U$_4$Co$_3$Ni [P$\bar{4}$m2, tetragonal] | r2SCAN | largest site-resolved magnetic moment: 1.25 μ_B | μ$_{0M}$: 0.48 T | unsigned degree of spin polarisation at E$_F$: 83 %
Sr$_3$Ni$_2$O$_6$ [R$\bar{3}$c, rhombohedral] | r2SCAN (remark: the magnetic order is undecided) | largest site-resolved magnetic moment: 1.63 μ_B | μ$_{0M}$: 0.17 T | energy of the lowest non-ferromagnetic order relative to the ferromagnetic state: -1 meV per magnetic atom